Computed values

Ta3C2N in #155 | DFT (PBEsol) | E_f -0.6 eV/atom
ordered Sr0.25Ca0.25Ba0.5ZrO3 in #139 | DFT (PBEsol) | E_f -3.3 eV/atom